Computed values

Cr3Si-type Nb3Os | r2SCAN | Nb 4d partial density of states at the Fermi level per eV per Nb atom: 0.62 | Os 5d partial density of states at the Fermi level per eV per Os atom: 0.38